First-principles data

Formula; Space group; System; Method; Remark; Result
HfRu; -; (110) film, about 11 Å thick, with Ga for the outermost Hf; DFT-PBEsol; -; electronic density of states near the Fermi level (within about 0.2 eV) 0.358 states/eV per atom
(11-20)-oriented hexagonal N2 Ta1 Zr1 surface; #187; film thickness 6.1 Å; DFT-PBE; -; electronic density of states near the Fermi level (within about 0.2 eV) 0.471 states/eV per atom
(100)-oriented tetragonal Ag1 As2 Ni1 Sr1 surface; #119; film thickness 8.5 Å; DFT-PBEsol; -; electronic density of states near the Fermi level (within about 0.2 eV) 0.510 states/eV per atom
(010)-oriented orthorhombic Co1 Ge1 Ni1 Si1 surface; #26; film thickness 17.5 Å; DFT-PBEsol; -; electronic density of states near the Fermi level (within about 0.2 eV) 0.355 states/eV per atom
D023 ZrAl3; I4/mmm; (100) surface, 6.0 Å film; r2SCAN+D3(BJ); -; electronic density of states near the Fermi level (within about 0.2 eV) 0.602 states/eV per atom
YVSi2; Pmc21; (110) surface, 9.2 Å film; DFT-PBE; -; electronic density of states near the Fermi level (within about 0.2 eV) 0.871 states/eV per atom
(110)-oriented orthorhombic Cu1 O2 Zn1 surface; #51; film thickness 3.9 Å; DFT-PBEsol; -; electronic density of states near the Fermi level (within about 0.2 eV) 1.176 states/eV per atom
WGeSi; Cmcm; (001) surface, 11.5 Å film; DFT (LDA); -; electronic density of states near the Fermi level (within about 0.2 eV) 0.609 states/eV per atom
β1-NiZn; #123; -; DFT-PBEsol; -; "electronic density of states near the Fermi level (within about 0.2 eV) 0.297 states/eV per atom; average Fermi velocity 7.238 10⁵ m/s"
(100)-oriented orthorhombic Ag1 Au2 Cu1 Sn2 surface; #71; film thickness 8.0 Å; DFT-PBE; -; electronic density of states near the Fermi level (within about 0.2 eV) 0.350 states/eV per atom
CaSn; Cmcm; -; DFT (LDA); -; electronic density of states near the Fermi level (within about 0.2 eV) 0.499 states/eV per atom
(10-11)-oriented trigonal Al2 Ca1 Ge2 surface; #164; film thickness 13.0 Å; DFT-PBEsol; -; electronic density of states near the Fermi level (within about 0.2 eV) 0.071 states/eV per atom
TaN; P-62m; (10-10) surface, 7.6 Å film; DFT-PBE; -; electronic density of states near the Fermi level (within about 0.2 eV) 0.381 states/eV per atom
(001)-oriented pyrite-type AuSb2 surface; -; film thickness 6.8 Å; revPBE; -; electronic density of states near the Fermi level (within about 0.2 eV) 0.660 states/eV per atom
(0001)-oriented hexagonal Cu3 Sn1 surface; #194; film thickness 8.4 Å; DFT-r2SCAN; -; electronic density of states near the Fermi level (within about 0.2 eV) 0.269 states/eV per atom
orthorhombic O4 Ru1 W1; #65; -; DFT-r2SCAN; -; electronic density of states near the Fermi level (within about 0.2 eV) 0.379 states/eV per atom
Co2AsI; P-6m2; (11-20) surface, 9.0 Å film; DFT-PBE; -; electronic density of states near the Fermi level (within about 0.2 eV) 1.018 states/eV per atom
rhombohedral Nb1 Si2 Zr1; #166; -; DFT-PBE; -; "electronic density of states near the Fermi level (within about 0.2 eV) 0.573 states/eV per atom; average Fermi velocity 3.743 10⁵ m/s"
(100)-oriented monoclinic Cu5 Ni1 surface; #12; film thickness 6.1 Å; optB88-vdW; -; electronic density of states near the Fermi level (within about 0.2 eV) 0.448 states/eV per atom
(110)-oriented tetragonal Cu1 Fe1 Mg1 Mo1 surface; #99; film thickness 5.6 Å; DFT-PBEsol; -; "electronic density of states near the Fermi level (within about 0.2 eV) 1.099 states/eV per atom; spin polarisation of the electronic states near the Fermi level -23.45 %; largest on-site spin moment 2.710 Bohr magnetons"
Co3Ni2; C2/m; -; DFT-PBEsol; -; "electronic density of states near the Fermi level (within about 0.2 eV) 0.951 states/eV per atom; spin polarisation of the electronic states near the Fermi level -67.75 %; largest on-site spin moment 1.738 Bohr magnetons"
FeBC; P63mc; (10-10) surface, 4.7 Å film; DFT-PBE; doubtful: the cells may differ in a second way, such as a distortion that only some of them made, so their differences needn't come from the stated change; "electronic density of states near the Fermi level (within about 0.2 eV) 0.506 states/eV per atom; spin polarisation of the electronic states near the Fermi level -32.64 %; largest on-site spin moment 2.513 Bohr magnetons"
hexagonal diamond Sn; P63/mmc; (0001) surface, 11.6 Å film, hydrogen-capped; DFT-PBE; -; "electronic density of states near the Fermi level (within about 0.2 eV) 0.028 states/eV per atom; surface energy referenced to the bulk and molecular H2 0.357 J/m²"
B2 TiCo; Pm-3m; (110) surface, 4.2 Å film; DFT-PBE; -; "electronic density of states near the Fermi level (within about 0.2 eV) 0.936 states/eV per atom; largest on-site spin moment 0.000 Bohr magnetons"